DFT results

harmonic transition-state theory on RPBE//rev-vdW-DF2 run on the reaction Al(N(CH3)2)(acac)* → Al(N(CH3)2)* + acac* on Al/Co-terminated CoAl(110), acac: acetylacetonate (remark: DFT didn't follow the whole path) finished: log10(k_f/s⁻¹) at 200 °C = -3.9, log10(k_f/s⁻¹) at 300 °C = -1.1, log10(k_f/s⁻¹) at 400 °C = 0.9, log10 of the reverse reaction rate per site in s⁻¹ at unit coverages and 300 °C = 8.4
RPBE//rev-vdW-DF2 run on the reaction Zn(C2H5)* → Zn* + C2H5* on Mo(110) finished: reaction barrier measured from the adsorbed reactant = 0.66 eV
transition-state theory on ωB97M-V//r2SCAN+rVV10 run on OH-terminated amorphous SiO2 (4.1 OH nm⁻²), reaction O-H* + Ru(tmm)(CO)3 → O-Ru(CO)3(tmm·H)* (Ru(tmm)(CO)3 = tricarbonyl(trimethylenemethane)ruthenium) at a full inhibitor layer of (tert-butyl)(dimethylamino)dimethylsilane (bound by SiMe2(tBu)(NMe2) + H* → SiC6H15* + C2H7N; 2.1 per nm²), less one molecule per cell,, 1.45 nm² surface unit cell, gas-phase pressure of 10 Pa (remark: not checked against measurements; from a constrained structure, not a true saddle; one patch of a glass that a learned potential made; the slab has a lower form; with estimated vibrations) finished: Arrhenius activation energy E_a with the adsorbed state as initial state, T = 250 °C = 1.25 eV, lg(k/s⁻¹) for the reaction starting from the adsorbed state, 250 °C = -0.1, log10 of the backward rate constant (s⁻¹) at 250 °C = 2.0, log10 of forward reaction events per site per second at 250 °C, disregarding the reverse reaction = -7.4
PBEsol on r2SCAN geometries run on added Li atom in a-SiOCN (11% H), defect charge +1, E_F at mid-gap, mean over cells (lowest-energy site in each) (remark: not checked against measurements; the glass is a bond-switching model) finished: E_sol (ref. bulk Li) = -1.29 eV, solution energy relative to a free Li atom = -2.97 eV
PBEsol ΔSCF on r2SCAN+rVV10 geometries run on TiN(111) with a mixed O/OH termination (O:OH = 2:1) filling all sites of the next N layer, C atom (bonded to 3 H and C; one of 3 alike) of intact adsorbed GaEt3, surface concentration Γ = 1.08 nm⁻² (remark: not checked against measurements; an idealized termination; the hole is probably overscreened in this small cell) finished: binding-energy shift of the C 1s photoemission line, vacuum-referenced by adding the adsorbate-free surface's work function, relative to C attached to 3 H and one C in gas-phase GaEt3 = -1.82 eV
PBE0-D3(BJ)//ωB97X-D3(BJ) run on gas-phase dissociative ionization e⁻ + Si(OMe)3(OPh) → Si(OMe)3⁺ + OPh + 2 e⁻ (remark: not checked against measurements) finished: 0 K thermochemical threshold energy = 10.51 eV
r2SCAN run on amorphous 3:1:2 indium-gallium-zinc oxide, O atom (bonded to 3 In; 3.54 Å from the defect) at an O vacancy (charge +2; the missing O was bonded to 1 In, 1 Ga and 2 Zn; nearest metals Zn at 2.0 Å, Zn at 2.3 Å, In at 2.6 Å, Ga at 2.6 Å and In at 3.3 Å) (remark: not checked against measurements; a learned potential made the glass; without the cell's charged background, about 0.2 eV higher per unit of positive charge; with the core hole its sign may differ) finished: ΔE_B(O 1s, initial state) with respect to the pristine-film O average = -0.43 eV, O 1s BE shift (initial state only, same atom, defective minus pristine) = 0.00 eV
rev-vdW-DF2 run on CCH2CHCCCH2CHC* → CCHCH2CCCHCHC* + H* on Ir(111) (remark: not checked against measurements) finished: reaction energy at infinite separation of the adsorbed species = -0.19 eV
r2SCAN on r2SCAN+rVV10 geometries run on clean Ru(0001), surface Ru atom (bonded to 9 Ru, and to W of the adsorbate; 0.1 Å above the adsorbate-free surface's top heavy atom; one of 2 alike) beside the adsorbed product of the step WF4* → WF3* + F* (earlier: WF6 dissociates at its bond to F, then the fragment gives F to the face), surface concentration Γ = 0.99 nm⁻² (remark: the product may have lower forms) finished: initial-state Bader charge of Ru (no core hole) = -0.21 e, q_Bader(Ru) with the core hole (hole charge included) = -0.50 e, peak-to-peak variation of the initial-state ruthenium 3d5/2 shift among like atoms = 0.08 eV
DLPNO-CCSD(T)/CBS//B3LYP-D4 plus ωB97M-V/SMD solvation run on aqueous-phase H3O⁺-promoted hydrolysis of the P–O linkage in PH(O)(OCH2CH3)-OCH2CH3, 1 M etchant, 3 more waters treated explicitly, associative channel (remark: this method missed its lab check; probably too high, as the hydronium must stay beside the bond) finished: ΔG of the reactant complex vs. separated reactants (25 °C) = 21.7 kJ/mol, Gibbs free energy of the first transition state (P-O bond formation) relative to the separated reactants at 25 °C = 122.3 kJ/mol, free energy of intermediate 1 (adduct) at 25 °C with respect to the separated reactants = 103.4 kJ/mol, G(TS2) − G(separated reactants) for H transfer at 25 °C = 108.3 kJ/mol, ΔG(IM2) relative to isolated reactants (adduct, T = 25 °C) = 107.0 kJ/mol
r2SCAN-D4//ωB97X-D3(BJ) run on gas-phase dissociative ionization e⁻ + InCl3(thf) → InCl2(thf) + Cl⁺ + 2 e⁻, thf: tetrahydrofuran (remark: not checked against measurements) finished: 0 K thermochemical threshold energy = 16.95 eV
r2SCAN+rVV10 run on bare SrO-terminated tetragonal SrTiO3(001), etch step HCl(g) → Cl (on 2 Sr) + H (on 1 O) (HCl splitting its H-Cl bond, starting over Sr and O), lateral cell area of 1.21 nm² (remark: not checked against measurements) finished: E(product) − E(separated reactants) = -2.70 eV
RPBE//rev-vdW-DF2 run on CH3CH2CHC* → CH3CHCHC* + H* on Rh(211) (remark: not checked against measurements) finished: reaction energy at infinite separation of the adsorbed species = -0.31 eV
DD-RSH-CAM run on hexagonal lanthanum(III) oxide (#164), Ru_La finished: Ru–O nearest-neighbour bond length for charge +5 = 1.85 Å, Δr(Ru) from the lattice site, q = +5 = 0.57 Å, Ru–O nearest-neighbour bond length for charge +2 = 1.99 Å, Δr(Ru) from the lattice site, q = +2 = 0.26 Å, Ru–O nearest-neighbour bond length for charge 0 = 1.93 Å, Δr(Ru) from the lattice site, q = 0 = 0.99 Å
HSE06 on r2SCAN+rVV10 geometries run on layered hexagonal (held flat) Ga0.75Sc0.25N with O on 12.5% of the anion sites and compensating vacancies on 4.17% of the cation sites, stress-free, one quasi-random Ga34Sc12N42O6 cell (remark: not checked against measurements) finished: valence band edge relative to the wurtzite VBM, with levels aligned at the anions = 0.39 eV, conduction band minimum relative to that of the wurtzite phase, anion-aligned = -0.02 eV
RPBE//rev-vdW-DF2 run on the reaction SiBr* → Br* + Si* on W(110) (remark: the saddle is mainly another motion than the bond's breaking) finished: reaction barrier measured from the adsorbed reactant = 0.41 eV
HSE06 on r2SCAN geometries run on amorphous 1:2:1 indium-gallium-zinc oxide, Ga atom (bonded to 5 O; 2.62 Å from the defect) at interstitial H (charge -1; as a hydroxyl; nearest metals Ga at 2.5 Å, Ga at 2.6 Å, Ga at 2.6 Å, Ga at 2.6 Å and In at 2.6 Å) (remark: such values missed their lab check; a learned potential made the glass; metals trap two of the electrons, and in HSE06 such forms are almost never as stable as charge +1) finished: ⁷¹Ga quadrupole coupling C_Q (eQV_zz/h) = 19.8 MHz
one-shot HSE06 on r2SCAN+rVV10 orbitals and geometries run on a free-standing (100) film of 8 cation layers cut from rock salt (Fm-3m) ZnO, bare (remark: not checked against measurements) finished: surface formation energy (mean of both faces) = 0.66 J/m², relative energy (bulk P63mc wurtzite taken as zero) = 349.6 meV per cation, energy of the crystal that it was cut from relative to the bulk wurtzite (P63mc) phase = 256.7 meV per cation
r2SCAN run on In-Zn-O in the amorphous phase (In:Zn at. ratio 5:1), O atom (bonded to 4 In; 3.22 Å from the defect) at an O vacancy (charge +2; the missing O was bonded to 3 In; nearest metals In at 2.0 Å, In at 2.3 Å, In at 2.7 Å, In at 3.2 Å and In at 3.3 Å) (remark: such values missed their lab check; a learned potential made the glass) finished: oxygen-17 quadrupolar coupling C_Q = -3.01 MHz, η_Q = 0.69
r2SCAN run on amorphous In-Zn oxide (In:Zn = 1:1), O atom (bonded to 3 In and 1 Zn; 3.20 Å from the defect) at interstitial H (charge +1; as a hydroxyl; nearest metals In at 2.3 Å, Zn at 2.5 Å, In at 2.6 Å, In at 2.6 Å and In at 2.9 Å) (remark: such values missed their lab check; a learned potential made the glass) finished: oxygen-17 quadrupolar coupling C_Q = 2.49 MHz, η_Q = 0.82
transition-state theory on PBEsol with r2SCAN+rVV10's prefactor run on N_1 on clean AlN(10-10) (remark: the same calculation in r2SCAN+rVV10 missed its lab check on barriers; assumes that the spin changes freely along the path) finished: site-to-site jump frequency per path along the easiest direction at 25 °C = 1.2e-22 s⁻¹, site-to-site jump frequency per path along the easiest direction at 100 °C = 1.4e-15 s⁻¹, site-to-site jump frequency per path along the easiest direction at 250 °C = 1.7e-07 s⁻¹, site-to-site jump frequency per path along the easiest direction at 400 °C = 0.0052 s⁻¹
HSE06 on r2SCAN+rVV10 geometries run on cerium-doped ZrO2 in the polar Pca2_1 phase, Ce on 6.25% of cation sites, (001) thin film, in-plane biaxial strain 0%, one Zr30Ce2O64 quasirandom supercell, homogeneous ferroelectric switching along the polar/spacer layer-exchange path finished: computed band-gap energy (at the transition state) = 4.16 eV
harmonic transition-state theory on RPBE//rev-vdW-DF2 run on dissociation of adsorbed SiI2CH2CHCH2 into adsorbed CH2CHCH2 and SiI2 on the Si-terminated NiSi2(111) surface (remark: a reactant or product has no intact minimum; further bonds break past the saddle) finished: log10(k_f/s⁻¹) at 200 °C = 3.4, log10(k_f/s⁻¹) at 300 °C = 5.4, log10(k_f/s⁻¹) at 400 °C = 6.8
PBEsol run on (001) facet of monoclinic HfO2 hydroxylated to 7.6 bridging OH sites per nm², band of the symmetric C-H stretch of CH3 bonded to Si (3 modes per cell) at the reacting site after the step O-H* + SiMe3(NMe2) → O-SiMe3* + HNMe2, lateral cell size 1.1 nm² (remark: not checked against measurements; the product may have lower forms; rough, from few k-points) finished: IR intensity per cell summed over both in-plane directions = 10 km/mol
ωB97M-V//r2SCAN+rVV10 run on Bi(NMe2)3 adsorbed on hydroxylated α-Al2O3(0001), with 15.3 bridging OH per nm², molecular adsorption, coverage 0.73 nm⁻² (remark: not checked against measurements) finished: adsorption energy E_ads (negative = exothermic) = -1.24 eV
harmonic transition-state theory on RPBE//rev-vdW-DF2 run on step Al(N(CH3)2)(CH3)* → Al(CH3)* + N(CH3)2* on the Al/Sc-terminated Al3Sc(111) surface (remark: the saddle has no imaginary mode on a rigid slab) finished: log10(k_f/s⁻¹) at 200 °C = 7.5, log10(k_f/s⁻¹) at 300 °C = 8.6, log10(k_f/s⁻¹) at 400 °C = 9.3, log10 of the reverse reaction rate per site in s⁻¹ at unit coverages and 300 °C = 11.0
B2GP-PLYP-D3(BJ)//ωB97X-D3(BJ) run on gas-phase dissociative ionization e⁻ + InMe3(PH3) → InMe2(PH3) + CH3⁺ + 2 e⁻ (remark: not checked against measurements) finished: 0 K thermochemical threshold energy = 12.50 eV
scalar-relativistic ωB97M-V run on free pair of neutral hydrogen and scandium atoms, lowest-energy state found, zero impact parameter, as a function of c.m. collision energy (remark: not checked against measurements) finished: distance of closest approach at 1 eV = 1.173 Å, distance of closest approach at 3 eV = 1.071 Å, distance of closest approach at 10 eV = 0.870 Å, distance of closest approach at 30 eV = 0.651 Å, distance of closest approach at 100 eV = 0.4397 Å, distance of closest approach at 300 eV = 0.2756 Å
transition-state theory on optB88-vdW//r2SCAN+rVV10 (no better than guessing on published processes) run on bare TiN(100) surface versus an amorphous Al2O3 surface with 7.2 OH per nm², initial uptake of tetrakis(dimethylamido)molybdenum with no inhibitor, precursor gas at 10 Pa (remark: r2SCAN+rVV10 missed its lab check on sticking probabilities; first steps on ideal surfaces, not a film's selectivity; one patch of a glass that a learned potential made; the slab has a lower form; this approach missed its lab check on selectivity; uptake on TiN(100) may be too high) finished: log10 of the uptake rate on TiN(100) over that on Al2O3 at 150 °C = 0.0, log10 of the uptake rate on TiN(100) over that on Al2O3 at 250 °C = 0.0, log10 of the uptake rate on TiN(100) over that on Al2O3 at 350 °C = 0.1
scalar-relativistic Hartree-Fock run on an isolated pair of neutral S and Re atoms, lowest electronic state found, classical scattering by the repulsive part of the potential, by centre-of-mass energy (remark: not checked against measurements) finished: σ_MT(E = 100 eV) = 4.14 Å², σ_MT(E = 300 eV) = 2.55 Å², σ_MT(E = 1000 eV) = 1.35 Å², σ_MT(E = 3000 eV) = 0.690 Å²
r2SCAN+rVV10 run on a shorted capacitor of polar (Pca21) Hf0.5Zr0.5O2 (001) between Ti-ended TiN(111) electrodes, 8 cation planes thick, ordered alloy, rock-salt TiN strained to fit the film, abrupt single-domain model, polarization counted from cubic fluorite, with 1 O removed for each outermost cation at its top interface, polarized toward the top interface, at the interface that the polarization points away from (remark: not checked against measurements) finished: interface distance d from the film's terminal cations to the electrode's first atomic layer = 2.76 Å, out-of-plane buckling of the electrode's atomic layer adjacent to the film = 0.17 Å, electrode Bader charge (half nearest the interface) = 6.11 e/nm², avg. Bader charge, outermost film O = -1.40 e, maximum height of the film's O atoms above its outermost cation plane = 1.66 Å
PBEsol run on β-gallia (#12), Li_i, charge state +1 finished: Li self-force constant along the softest principal axis = 2.9 eV/Å², middle eigenvalue of the on-site force-constant matrix of Li = 5.8 eV/Å², maximum principal value of the onsite force-constant tensor Φ_ii of the lithium atom = 15.8 eV/Å²